{"compound": "NbTaP2", "space_group": "Imm2, orthorhombic", "method": "PBE", "bulk modulus B [GPa]": 198}
{"compound": "Ta6CN2", "space_group": "P-31m, trigonal", "method": "r²SCAN", "lattice parameter a [Å]": 5.331, "length of lattice vector c [Å]": 4.933, "crystallographic density Dx [g/cm^3]": 15.40, "average nearest-neighbor distance ⟨dNN⟩ [Å]": 2.162, "average bond length from Ta to its 3 closest atoms [Å]": 2.165}
{"compound": "VN", "space_group": "F-43m", "system": "(110) surface, 7.7 Å film", "method": "PBEsol", "density of states within about 0.2 eV of the Fermi energy [states/eV per atom]": 0.862}
{"compound": "MnS", "space_group": "R-3m, rhombohedral", "system": "P on the S site (PS), 1 in 14", "method": "PBEsol", "substitution energy [eV]": 1.3}